DFT results

According to r2SCAN+rVV10, La2YScO (space group P4/mmm) has a number of 5d electrons per lanthanum atom in filled states of 2.4, a barycentre of the filled part of the La 5d band referenced to the Fermi energy of -1.07 eV, a number of 4f electrons per lanthanum atom in filled states of 0.1, a barycentre of the filled part of the La 4f band referenced to the Fermi energy of -1.42 eV, a number of 4d electrons per yttrium atom in filled states of 1.8 and a barycentre of the filled part of the Y 4d band referenced to the Fermi energy of -1.54 eV. According to r2SCAN, ScPd15Zn4 (space group P4/mmm) has a number of 3d electrons per scandium atom in filled states of 1.7, a barycentre of the filled part of the Sc 3d band referenced to the Fermi energy of -2.62 eV, a number of 4d electrons per palladium atom in filled states of 9.4, a barycentre of the filled part of the Pd 4d band referenced to the Fermi energy of -2.65 eV, a number of 3d electrons per zinc atom in filled states of 10 and a barycentre of the filled part of the Zn 3d band referenced to the Fermi energy of -7.01 eV. At the r2SCAN level, LaRh4B4 (space group P42/n) shows a number of 5d electrons per lanthanum atom in filled states of 2.0, a barycentre of the filled part of the La 5d band referenced to the Fermi energy of -3.30 eV, a number of 4f electrons per lanthanum atom in filled states of 0.2, a barycentre of the filled part of the La 4f band referenced to the Fermi energy of -2.38 eV, a number of 4d electrons per rhodium atom in filled states of 8.1 and a barycentre of the filled part of the Rh 4d band referenced to the Fermi energy of -3.53 eV. At the r2SCAN level, Pd4Au5Ga (space group C2/m) shows a number of 4d electrons per palladium atom in filled states of 9.4, a barycentre of the filled part of the Pd 4d band referenced to the Fermi energy of -2.52 eV, a number of 5d electrons per gold atom in filled states of 9.7, a barycentre of the filled part of the Au 5d band referenced to the Fermi energy of -4.20 eV, a number of 4s electrons per gallium atom in filled states of 1.3 and a barycentre of the filled part of the Ga 4s band referenced to the Fermi energy of -6.83 eV. According to r2SCAN+rVV10, C18H17NO4 (space group P-1) has a number of 2p electrons per carbon atom in filled states of 2.7, a DOS-weighted average of E − E_VBM over occupied C 2p states of -5.55 eV, a number of 1s electrons per hydrogen atom in filled states of 0.7, a DOS-weighted average of E − E_VBM over occupied H 1s states of -6.07 eV, a number of 2p electrons per oxygen atom in filled states of 4.4 and a DOS-weighted average of E − E_VBM over occupied O 2p states of -4.66 eV. At the r2SCAN level, PdSc6S4 (space group Cmcm) shows a number of 4d electrons per palladium atom in filled states of 9.2, a barycentre of the filled part of the Pd 4d band referenced to the Fermi energy of -3.50 eV, a number of 3d electrons per scandium atom in filled states of 1.9, a barycentre of the filled part of the Sc 3d band referenced to the Fermi energy of -2.80 eV, a number of 3p electrons per sulfur atom in filled states of 4.8 and a barycentre of the filled part of the S 3p band referenced to the Fermi energy of -5.55 eV. At the r2SCAN level, Sc6PdSn2 (space group P-62m) shows a number of 5p electrons per tin atom in filled states of 3.4 and a barycentre of the filled part of the Sn 5p band referenced to the Fermi energy of -2.53 eV. At the r2SCAN level, Sr2MgAu3Ga4 (space group P-4m2) shows a number of 5d electrons per gold atom in filled states of 9.6, a barycentre of the filled part of the Au 5d band referenced to the Fermi energy of -5.04 eV, a number of 4s electrons per gallium atom in filled states of 1.5, a barycentre of the filled part of the Ga 4s band referenced to the Fermi energy of -6.22 eV, a number of 4p electrons per gallium atom in filled states of 2.7 and a barycentre of the filled part of the Ga 4p band referenced to the Fermi energy of -2.57 eV. At the r2SCAN+U level, Rb3PbNp2O9 (space group P-3m1) shows a number of 4p electrons per rubidium atom in filled states of 5.9, a DOS-weighted average of E − E_VBM over occupied Rb 4p states of -9.57 eV, a number of 6s electrons per lead atom in filled states of 1.4, a DOS-weighted average of E − E_VBM over occupied Pb 6s states of -6.58 eV, a number of 6p electrons per lead atom in filled states of 0.9 and a DOS-weighted average of E − E_VBM over occupied Pb 6p states of -4.00 eV. At the r2SCAN level, Ca2MnIr4Ga3 (space group P-4m2) shows a number of 3d electrons per manganese atom in filled states of 5.5, a barycentre of the filled part of the Mn 3d band referenced to the Fermi energy of -2.70 eV, a number of 5d electrons per iridium atom in filled states of 8.3, a barycentre of the filled part of the Ir 5d band referenced to the Fermi energy of -2.30 eV, a number of 4s electrons per gallium atom in filled states of 1.3 and a barycentre of the filled part of the Ga 4s band referenced to the Fermi energy of -6.95 eV. At the r2SCAN+rVV10 level, C6H12N2O7Te (space group P-1) shows a number of 2p electrons per nitrogen atom in filled states of 3.9, a DOS-weighted average of E − E_VBM over occupied N 2p states of -4.30 eV, a number of 5s electrons per tellurium atom in filled states of 0.8, a DOS-weighted average of E − E_VBM over occupied Te 5s states of -10.47 eV, a number of 5p electrons per tellurium atom in filled states of 1.4 and a DOS-weighted average of E − E_VBM over occupied Te 5p states of -6.12 eV. At the r2SCAN level, BiGaAsO6 (space group P-31c) shows a number of 4p electrons per gallium atom in filled states of 0.7, a barycentre of the filled part of the Ga 4p band referenced to the Fermi energy of -4.48 eV, a number of 4s electrons per arsenic atom in filled states of 0.7, a barycentre of the filled part of the As 4s band referenced to the Fermi energy of -9.91 eV, a number of 4p electrons per arsenic atom in filled states of 1.1 and a barycentre of the filled part of the As 4p band referenced to the Fermi energy of -5.89 eV.